Ta₂RuCo intermetallic in P4/mmm, No. 123, P = 12 GPa / SCAN / density of states within about 0.4 eV of the Fermi level: 0.578 states/eV per atom / largest spin moment on one atom: 1.581 μB
S₅Sn₃Te₃Zr in P3m1, No. 156 / rev-vdW-DF2 / density of states within about 0.4 eV of the Fermi level: 0.332 states/eV per atom
ScTi5N6 in C2/m, at 8 GPa / DFT (PBEsol) / density of states within about 0.4 eV of the Fermi level: 0.361 states/eV per atom
zinc arsenide (ZnAs₂) in Pa3̄, No. 205 / DFT (r2SCAN) / density of states within about 0.4 eV of the Fermi level: 0.507 states/eV per atom
titanium phosphide (Ti₂P) in Pnma, No. 62 / DFT (r2SCAN) / density of states within about 0.4 eV of the Fermi level: 0.745 states/eV per atom
Ag3AlF8 in C222 / r2SCAN-L / density of states within about 0.4 eV of the Fermi level: 0.518 states/eV per atom
MgZrCoIn intermetallic in P4₂22, No. 93 / optB86b-vdW / density of states within about 0.4 eV of the Fermi level: 0.599 states/eV per atom
Mn₂NiPdAl₄ intermetallic in Pmmm, No. 47, under biaxial strain of +1.5% in the (001) plane / DFT (PBEsol) / density of states within about 0.4 eV of the Fermi level: 0.519 states/eV per atom / spin polarisation near the Fermi level: -28.90 % / largest spin moment on one atom: 2.158 μB / energy relative to the unstrained cell: 4.078 meV/atom / mean in-plane stress, positive in tension: 3.427 GPa
lead tin mercury selenide (PbSn₄HgSe₆) in P2/m, No. 10 / WC / density of states within about 0.4 eV of the Fermi level: 0.209 states/eV per atom
Ti2Ta2Ru2Co3Ni3 in P1 / r2SCAN+rVV10 / density of states within about 0.4 eV of the Fermi level: 1.077 states/eV per atom
NbS₈Se₂Sn₄ in P3m1, No. 156 / r2SCAN+rVV10 / density of states within about 0.4 eV of the Fermi level: 0.154 states/eV per atom
PtS₄Te₄Ti₃ in P2/m, No. 10, at the lattice parameters of Hf₃PtS₄Te₄ / vdW-DF-cx / density of states within about 0.4 eV of the Fermi level: 0.457 states/eV per atom
Mo₃IrPtAl₃ intermetallic in P3, No. 143, P3 ordering, 58% unlike pairs / HSE03 / density of states within about 0.4 eV of the Fermi level: 0.623 states/eV per atom
orthorhombic NiSiTi in Pnma, No. 62, under uniaxial strain of +2% in the [100] direction / DFT (PBEsol) / density of states within about 0.4 eV of the Fermi level: 0.532 states/eV per atom / energy relative to the unstrained cell: 3.527 meV/atom / uniaxial stress, positive in tension: 4.600 GPa
Cr₆CoRh intermetallic in P4̄m2, No. 115 / DFT (r2SCAN) (remark: doubtful) / density of states within about 0.4 eV of the Fermi level: 0.946 states/eV per atom / spin polarisation near the Fermi level: 11.82 % / largest spin moment on one atom: 1.938 μB
Ag₃CoCu₆Al₂ intermetallic in Cm, No. 8 / hybrid DFT (HSE06) / density of states within about 0.4 eV of the Fermi level: 0.248 states/eV per atom / spin polarisation near the Fermi level: -2.86 % / largest spin moment on one atom: 2.048 μB